Simulation summary

crystal	case	functional	remark	adsorption energy with surface reaction, referenced to the gas-phase molecule (exothermic negative) [eV]
AlEt3 adsorbed on bare Ge(100), with buckled dimers (p(2×2))	coverage 0.78 per nm², reacted: split into AlC4H10 (on Ge) and C2H5 (on Ge), 1 Al-C bond opened	rev-vdW-DF2//r2SCAN+rVV10	the same calculation in r2SCAN+rVV10 missed its lab check; counts from the monomer, though the vapour can be largely dimers; other products may be lower	-1.89